First-principles data

According to DFT (LDA), Li<sub>2</sub>SeI<sub>6</sub> (space group R-3, #148) (remark: doubtful: it includes the strain energy of another functional's geometry) has an E<sub>form</sub> of -0.9 eV per atom.

According to WC, Ti<sub>6</sub>In<sub>2</sub>Se (space group Fm-3m, #225) (remark: doubtful: it includes the strain energy of another functional's geometry) has an E<sub>form</sub> of -0.3 eV per atom.

At the DFT (r2SCAN) level, SrPdIn<sub>2</sub>Ga<sub>2</sub> (space group Cmc2<sub>1</sub>, #36) shows an E<sub>form</sub> of -0.5 eV per atom.

According to hybrid DFT (HSE06), LaYNi<sub>4</sub>Sn<sub>2</sub> (space group P-6m2, #187) (remark: doubtful: it includes the strain energy of another functional's geometry) has an E<sub>form</sub> of -0.5 eV per atom.

According to hybrid DFT (HSE06), Ti<sub>2</sub>Nb<sub>4</sub>Mo<sub>8</sub>AlAg (space group C2/m, #12) has an E<sub>form</sub> of 0.1 eV per atom.

At the hybrid DFT (HSE06) level, Cd<sub>2</sub>Sn<sub>2</sub>PAs<sub>3</sub> (space group C2, #5) shows an E<sub>form</sub> of -0.2 eV per atom.

According to DFT (PBEsol), MgPd<sub>6</sub>Ag<sub>5</sub> (space group Cmmm, #65) has an E<sub>form</sub> of -0.2 eV per atom.

According to DFT (PBEsol), SrAl<sub>2</sub>Te<sub>4</sub> (space group I422, #97) has an E<sub>form</sub> of -0.8 eV per atom.

According to MS-PBEl, Hf<sub>2</sub>Te<sub>3</sub> (space group R-3, #148) (remark: doubtful: it includes the strain energy of another functional's geometry) has an E<sub>form</sub> of -0.8 eV per atom.

At the DFT (r2SCAN) level, La8As2PNS3 (space group C2/m) shows an E<sub>form</sub> of -1.9 eV per atom.

At the BEEF-vdW level, Ni<sub>4</sub>CuRhAl<sub>8</sub> (space group Cmmm, #65) (remark: doubtful: it includes the strain energy of another functional's geometry) shows an E<sub>form</sub> of -0.2 eV per atom.

At the revTPSS level, bismuth indate (space group Pnma, #62) (remark: doubtful: it includes the strain energy of another functional's geometry) shows an E<sub>form</sub> of -1.4 eV per atom.

According to optB88-vdW, In<sub>4</sub>AlGa<sub>5</sub>As<sub>8</sub>Bi<sub>2</sub> (space group C2, #5) (remark: doubtful: it includes the strain energy of another functional's geometry) has an E<sub>form</sub> of -0.2 eV per atom.

At the PET-OMat-S (machine-learned potential) level, Sr3Au6Zn3Al2Ga (space group F222) shows an E<sub>form</sub> of -0.6 eV per atom.

At the DFT (r2SCAN) level, La<sub>2</sub>RuFeSi<sub>4</sub> (space group Amm2, #38) shows an E<sub>form</sub> of -0.7 eV per atom.

At the DFT (PBEsol) level, Cu4Al3GaO8 (space group C2/m) shows an E<sub>form</sub> of -2.0 eV per atom.

At the DFT (PBEsol) level, Ir2Te3 (space group Pbcn) shows an E<sub>form</sub> of -0.1 eV per atom.

According to DFT (PBEsol), K<sub>2</sub>CuVS<sub>4</sub> (space group Fddd, #70) has an E<sub>form</sub> of -1.0 eV per atom.

At the DFT (r2SCAN) level, Cl6Li2RbY (space group R-3, no. 148) shows an E<sub>form</sub> of -2.4 eV per atom.

At the DFT (PBEsol) level, ThPt2B2C (space group I4/mmm) shows an E<sub>form</sub> of -0.7 eV per atom.

According to r²SCAN+rVV10, Ta<sub>6</sub>Mo<sub>5</sub>Co (space group Immm, #71) has an E<sub>form</sub> of -0.2 eV per atom.

According to PET-OMAD-S (machine-learned potential), La<sub>4</sub>Te<sub>2</sub>SeS<sub>5</sub> (space group P1, #1) has an E<sub>form</sub> of -1.5 eV per atom.

At the RPA@r²SCAN level, WNi4 (space group I4/m) shows an E<sub>form</sub> of 0.0 eV per atom.

According to SevenNet-0 (machine-learned potential), MgZn3S2TeSe (space group Pm) has an E<sub>form</sub> of -0.8 eV per atom.